Formula, Case, Method, Remark, Result
cubic gallium arsenide, "(Be_Ga–H_i) defect complex, charge 0, atom: As with 1 H at 1.53 Å and 3 Ga at 2.46 to 2.47 Å, 1.5 Å from the defect", r2SCAN ΔSCF, such values missed their lab check; one k-point can split like atoms by about 0.3 eV, "As 3d core-level shift (CLS) referenced to the ideal bulk crystal 0.64 eV; initial-state component of the arsenic 3d XPS chemical shift, referenced to the defect-free host 0.52 eV; final-state term of the As 3d CLS (referenced to the defect-free bulk) 0.12 eV"
wurtzite gallium nitride, "(As_N–Li_Ga) defect complex, charge 0, atom: As with 3 Ga at 2.34 to 2.35 Å, 1 Li at 2.39 Å and 3 N at 2.82 to 2.89 Å, part of the defect", HSE06 ΔSCF on r2SCAN geometries, "such values missed their lab check; HSE06 may give another structure; less sure, as charge may have moved towards the hole", As 3d core-level binding energy shift relative to substitutional As on the Ga site in charge state +2 -4.05 eV